At the RPBE//rev-vdW-DF2 level, the CoCl/CoAl(110) adsorption system (Al/Co-terminated, 6.6 CH3/nm² preadsorbed) (0.91 nm² of surface per periodic cell) (remark: the same calculation in rev-vdW-DF2 missed its lab check on clean surfaces; the program warned about an electronic state) shows an adsorption energy relative to that on the clean surface (positive = destabilized) of 1.40 eV.

At the DD-PBE0 on HSE06 geometries level, Ag on Zr's site in monoclinic ZrO2 [P21/c] (charge 0, spin 1/2, about C1 symmetry, nucleus: Zr with 7 O at 2.06 to 2.25 Å, 4.76 Å from the atom with the most spin) (remark: a lower, rearranged state exists; the isotropic part is numerically unsure by about 3 MHz; the isotropic part lacks core polarization) shows a ⁹¹Zr Fermi contact term A_iso of -3.49 MHz.

At the r2SCAN+rVV10 level, a surface W atom (bonded to 10 W, and to Cl of the adsorbate; level with the adsorbate-free surface's top heavy atom; one of 8 alike) beside reacted SnCl4 (split into Sn (on W) and 4 × Cl (on W)) on pristine W(110) (0.88 nm⁻² coverage) (remark: other products may be lower) shows a shortest W–W bond length of 2.67 Å, a d_max(W–W) of 3.19 Å and a substrate–adsorbate bond distance d(W–Cl) of 2.46 Å.

At the rev-vdW-DF2 level, SiH2I adsorbed on Si-terminated Mo3Si(110) precovered with 3.7 N(CH3)2 per nm² (1.35 nm² cell) (remark: the search may have missed a lower arrangement of the layer) shows an adsorbate net charge from Bader charge analysis of -0.42 e, a change in surface work function after adsorption of 0.58 eV and a maximum harmonic vibrational wavenumber of the adsorbate of 2026 cm-1.

According to r2SCAN ΔSCF, the Zr_Hf-Y_Hf associate in monoclinic hafnium oxide (charge -1, atom: Y with 7 O at 2.17 to 2.35 Å, part of the defect) (remark: such values missed their lab check, which had only other elements) has an Y 3d binding energy minus that of yttrium substituting for hafnium in charge state -1 of 0.03 eV, an initial-state contribution to the Y 3d core-level shift relative to substitutional Y on the Hf site in charge state -1 of 0.04 eV and a final-state contribution to the Y 3d core-level shift relative to Y on the Hf site in charge state -1 of -0.01 eV.

At the DFT (LDA) level, monolayer ZrSSe on monolayer ZrSe2, Se-Zr-S from the bottom, in AbC CbA stacking (atomic planes listed from the bottom, A/B/C for anions, layers strained to share one in-plane unit cell) (remark: not checked against measurements; rough, as the gap is nearly or fully closed) shows a total energy relative to the AbC AcB stacking of 64.68 meV per unit cell, a van der Waals gap (distance between facing atomic planes) of 3.449 Å and an out-of-plane potential difference (top minus bottom, in vacuum) of 92.0 mV.

According to harmonic transition-state theory on RPBE//rev-vdW-DF2, the bond-breaking step SiFN(CH3)2* → N(CH3)2* + SiF* on the Mo/Si-terminated (110) slab of tetragonal MoSi2 has a log10 k_f(200 °C) in s⁻¹ of 4.3, a log10 k_f(300 °C) in s⁻¹ of 6.0, a log10 k_f(400 °C) in s⁻¹ of 7.1 and a log10 of the reverse rate constant in s⁻¹ at 300 °C, per site at unit coverages of 6.5.

According to RPBE//rev-vdW-DF2, the reaction H2* → 2 H* on Si-terminated tetragonal WSi2(112) precovered with 12.1 O per nm² (1.24 nm² of surface per periodic cell) (remark: not checked against measurements; the surface itself rearranges; the layer rearranges into a higher form than its reference, and a lower one may exist; may include a further rebuilding of the surface; the products may have a lower form, or attract) has an energy of reaction with all species adsorbed separately of 0.11 eV.

According to DFT-HSE06, the V_Sb-Zn_Ga associate in zinc-blende gallium antimonide [F-43m, #216] (most favourable atomic arrangement for each defect charge) (remark: not checked against measurements) has a lowest eigenvalue of the elastic dipole tensor in charge state 0 (positive for lattice expansion) of -12.1 eV, an intermediate eigenvalue of the elastic dipole tensor in charge state 0 (positive for lattice expansion) of -2.2 eV and a largest principal value of the elastic dipole tensor in charge state 0 (positive for lattice expansion) of -0.5 eV.

According to DFT-r2SCAN, the Ni-H pair (Ni on Cu's site and interstitial H) in Cu [Fm-3m] (108-site supercell, 1.55 Å apart, sharing 3 host neighbours, H beside 3 Cu) has a local magnetic moment on Ni of 0.00 Bohr magnetons and a local magnetic moment on H of 0.00 Bohr magnetons.

According to PBE0-D3(BJ)//ωB97X-D3(BJ), the bimolecular gas-phase insertion step SiF2 + HfI4 → Hf(SiF2I)I3 (remark: the same calculation in ωB97M-V missed its lab check on transition metals' reaction enthalpies; the bond is only partly broken in the product) has an enthalpy of reaction at 298 K of -57.2 kJ mol⁻¹.

At the r2SCAN+rVV10 level, SiMe4 adsorbed on GaN(0001), with OH on three in four of the top Ga atoms and H2O on the rest (non-dissociative adsorption, θ = 0.95 nm⁻²) (remark: not checked against measurements; the slab has an unscreened polarization field; the surface is metastable, as it has a lower form) shows an adsorption energy (negative if bound) of -0.38 eV.

At the RPBE at r2SCAN's lattice level, the C_Al-C_Al associate in sapphire (alumina) (C_i configuration in charge state +4) shows a 2nd-shortest C-O bond distance at the defect site of 1.274 Å and a length of the shortest C–O bond at the defect center of 1.274 Å.

At the RPBE//rev-vdW-DF2 level, CH3NH2 on the (101) face of Al/Cu-terminated θ-CuAl2 (remark: the same calculation in rev-vdW-DF2 missed its lab check on binding energies) shows a harmonic free energy of adsorption at 10 Pa and 200 °C of 0.67 eV, a harmonic free energy of adsorption at 10 Pa and 300 °C of 0.91 eV and a harmonic free energy of adsorption at 10 Pa and 400 °C of 1.14 eV.

According to HSE06 on r2SCAN geometries, an interstitial Ge atom in organosilicate glass (SiCOH) with one methyl per three Si atoms (charge state +2, E_F at midgap, averaged over the lowest-energy site of each cell) (remark: not checked against measurements; the glass is a bond-switching model) has a formation energy with μ_Ge set to the energy of an isolated Ge atom of 0.33 eV.

According to LC-ωPBE-D3(BJ)/SMD//B3LYP-D4 with no outer waters, the aqueous conversion of [Ru(SO4)2(OH)(H2O)3]²⁻ (octahedral, doublet, ligand bound by 2 sulfuryl O) to [Ru(SO4)2(OH)(H2O)2]²⁻ (octahedral, doublet, ligand bound by 3 sulfuryl O) (balanced by liquid water; ligand, in any protonation state: sulfate) (remark: not checked against measurements) has a standard ΔG at 25 °C of 9.0 kJ mol⁻¹.